{"compound": "GeP", "space_group": "R3̄m, No. 166", "system": "on the lattice of SiP", "method": "rev-vdW-DF2", "elastic constant C33 [GPa]": 61.01, "elastic constant C44 [GPa]": 21.08, "Poisson's ratio (Voigt–Reuss–Hill average)": 0.223}
{"compound": "Rh₃Cu₂", "space_group": "R3̄m, No. 166", "method": "DFT-PBEsol", "elastic constant C33 [GPa]": 396.9, "elastic constant C44 [GPa]": 95.35, "Poisson's ratio (Voigt–Reuss–Hill average)": 0.292, "polycrystalline longitudinal elastic wave velocity vl [km s⁻¹]": 5.844, "polycrystalline transverse sound velocity [km s⁻¹]": 3.165, "Debye temperature from elastic constants [K]": 449.5}